Computed values

We ran PBEsol on BeZn₆S₄Te₃ in Cm and found that its calculated widest gap near the Fermi level is 1.010 eV and its calculated gap between filled and empty levels is 1.010 eV. When Ta10Ge7 in P-31m is calculated with r²SCAN, the volume is 16.5 Å³/atom. We ran r²SCAN on PdCuSn in I4/mmm and found that its lattice constant a is 3.855 Å and its lattice constant c is 13.42 Å. When radium substituting for lanthanum (RaLa) in a sheet of LaTlI (1 in 8) is calculated with r²SCAN (remark: doubtful: the moment doesn't fit the electron count, so bands are partly filled on this k-mesh), the net spin moment of the cell is 0.556 μB and the largest spin moment on one atom is 0.032 μB. We ran r²SCAN on InAl2N2As in Cm and found that its density of states within about 0.4 eV of the Fermi level is 0.048 states/eV per atom. We ran r²SCAN on Sn substituting for Ga in CsGaSe2 in C2/c (1 in 8) and found that its lattice constant a is 7.800 Å, its lattice constant b is 12.61 Å, its lattice constant c is 6.296 Å, its mean distance from the doped site to its 4 nearest neighbours is 2.685 Å and its change in volume per atom is 2.169 %. When Rh₃Pt₇(100) in C2/m (20.6 Å film) is calculated with HISS, the calculated band gap is 0.00 eV. We ran PBEsol on Ni₄MnFe₃ in I4/mmm and found that its volume is 10.8 Å³/atom. We ran LDA on LaAu₂GaSn in P4/nmm (remark: doubtful: it includes the strain energy of another functional's geometry) and found that its energy of formation is -0.69 eV/atom. We ran r²SCAN on ordered Ba₀.₂₅Sr₀.₇₅S in P4/mmm and found that its lattice constant a is 4.353 Å and its lattice constant c is 12.28 Å. We ran PET-OMat-S (machine-learned potential) on Co₄AlSi₃Ge₄ in I-42m and found that its transverse speed of sound in a polycrystal is 2.749 km/s and its elastic Debye temperature is 379.1 K. We ran optPBE-vdW on SrAg₂Te₂(110) in C2/c (9.7 Å film) (remark: doubtful: it includes the strain energy of another functional's geometry) and found that its surface energy is 0.38 J/m2. When the (110) surface of Cd2OSe in I-42d (7.9 Å film) is calculated with PBEsol, the calculated smallest direct gap is 0.856 eV. We ran HSE06+D3(BJ) on Al₃GaS₄I₄ in Cm and found that its calculated band gap is 2.06 eV. When RuFeAl₂ in Fm-3m is calculated with PBEsol, the density of states within about 0.2 eV of the Fermi level is 1.036 states/eV per atom, the mean Fermi velocity is 3.450 10⁵ m/s, the spin polarisation near the Fermi level is -71.33 %, the shear modulus (Hill average) is 100.9 GPa, the Young's modulus (Hill average) is 258.8 GPa and the elastic constant C11 is 291.2 GPa. We ran HISS on Ti₆Ta₂Mo in P-3 and found that its density of states within about 0.2 eV of the Fermi level is 0.457 states/eV per atom.